DFT results

With DFT-HSE06, we obtain for triclinic Rb3KThSe4 (rubidium potassium thorium selenide) in P1, no. 1 a mean interatomic distance between rubidium and its 4 nearest neighbouring atoms of 3.363 angstrom.